Calculated properties

Within MACE-MPA-0 (machine-learned potential), BaPbCu4O4 [I-4m2, #119] (remark: doubtful: the cell and its end members may not have kept one structure) is found to have an energy relative to the composition-weighted average of BaCu2O2 and PbCu2O2 in their I41/amd forms of 4.149 meV atom⁻¹.